DFT results

Rb2KSbCl6 in P21/c, No. 14 by r²SCAN+rVV10 => ⟨V_Bader⟩(Rb) 28.8 Å³, ⟨V_Bader⟩(K) 20.5 Å³, ⟨V_Bader⟩(Sb) 18.3 Å³, ⟨V_Bader⟩(Cl) 36.2 Å³
PtCuAuZn in Pmmm by r2SCAN (remark: metallic, and in good metals electrons carry most of the heat) => electronic thermal conductivity from the Wiedemann–Franz law at 300 K 140 W/(m·K), K/μ 2.78, P-wave velocity V_P 4.19 km s⁻¹, transverse speed of sound 2.07 km s⁻¹, v_m 2.32 km s⁻¹, Debye temperature 284 K, minimum phonon thermal conductivity 0.79 W/(m·K)
Lu5Ir2 in C2/c, No. 15 by r2SCAN => interband contribution to ε_2 at 3 eV 13, interband contribution to ε_2 at 5 eV 8.2
RbPbPS4 in Pnma by r²SCAN+rVV10 shifted to the HSE06 gap => threshold energy for direct absorption of 1 per micrometer 3.43 eV, calculated absorption onset energy minus bandgap 0.19 eV, threshold energy for direct absorption of 10 per micrometer 3.85 eV, absorption coefficient at 589 nm from direct transitions 0.00 per μm, ideal solar cell efficiency for a 0.5 μm thick absorber with direct absorption only 1.5 %
YPt4In4 in P63/mmc, No. 194 by r2SCAN => E_form -0.82 eV/atom
MnPt5Sn in P4/mmm, No. 123 by r2SCAN => DOS(E_F) 0.51 per eV per atom
CsK2I3 in Immm, No. 71 by r²SCAN+rVV10 => E_form -1.70 eV/atom
Rb3Pm2SmS6 in C2/m, No. 12 by r²SCAN+rVV10 => first-neighbor distance r(Sm–S) 2.82 Å, first-neighbor distance r(Pm–S) 2.84 Å, first-neighbor distance r(Rb–S) 3.32 Å